cubic Nb$_{3}$Sn, vanadium-on-Sn substitution, 1-in-8 replacement by r2SCAN → electronic density of states near the Fermi level (within about 0.4 eV) 1.011 states/eV per atom
Ti4InN2S (P-6m2) by MS-PBEl → electronic density of states near the Fermi level (within about 0.4 eV) 0.480 states/eV per atom
TaIr$_{2}$Ga (P4/mmm) by HSE06 → electronic density of states near the Fermi level (within about 0.4 eV) 0.334 states/eV per atom
In$_{3}$Al$_{2}$N$_{4}$As (Cm) by r2SCAN+SOC → electronic density of states near the Fermi level (within about 0.4 eV) 0.059 states/eV per atom
Ta$_{3}$AlC$_{2}$ (P6$_{3}$/mmc), Pt-on-Al substitution (Pt$_\text{Al}$), 1-in-8 replacement by r2SCAN+SOC → electronic density of states near the Fermi level (within about 0.4 eV) 0.323 states/eV per atom
YPtCuGa2 (P4/nmm), Au substituting for Pt, 1 in 6 by PBEsol (remark: doubtful: it relaxed to a cell whose proportions differ from the given one's by over 8%) → electronic density of states near the Fermi level (within about 0.4 eV) 0.482 states/eV per atom
Ag$_{2}$MnSbSe$_{4}$ (Pmn2$_{1}$), Bi-on-Se substitution (Bi$_\text{Se}$) (site 1 of 3), dopant: Bi, 6.25% by PBEsol → electronic density of states near the Fermi level (within about 0.4 eV) 0.315 states/eV per atom, spin polarisation near the Fermi level 48.63 %, net spin magnetization integrated over the cell 15.49 μB, largest local spin magnetic moment μ$_{spin}$ 3.843 μB
MgLa$_{3}$Al$_{2}$ (P-3m1), neutral vacant Al site (Va$_\text{Al}$) (site 3 of 3), simulation box of 48 atoms by LDA → electronic density of states near the Fermi level (within about 0.4 eV) 0.817 states/eV per atom
KAg$_{2}$SbSe$_{4}$ (I-42m), neutral vacant Ag site (Va$_\text{Ag}$), simulation box of 32 atoms by PBEsol → electronic density of states near the Fermi level (within about 0.4 eV) 0.254 states/eV per atom
CoPt6Ni5 (P4/mmm), neutral Ni vacancy (site 3 of 3), 48-atom cell by r2SCAN → electronic density of states near the Fermi level (within about 0.4 eV) 0.946 states/eV per atom, spin polarisation near the Fermi level -59.30 %, net spin magnetization integrated over the cell 35.37 μB, largest local spin magnetic moment μ$_{spin}$ 2.314 μB
Rb$_{4}$PtAs$_{2}$ (R-3m) by HSE06 → electronic density of states near the Fermi level (within about 0.4 eV) 0.635 states/eV per atom
ScInMnMoO$_{6}$ (R3) by r2SCAN → electronic density of states near the Fermi level (within about 0.4 eV) 0.287 states/eV per atom, spin polarisation near the Fermi level 100 %, largest local spin magnetic moment μ$_{spin}$ 4.383 μB, energy relative to the composition-weighted average of Sc$_{2}$MnMoO$_{6}$ and In$_{2}$MnMoO$_{6}$ in their R3 forms 7.312 meV atom⁻¹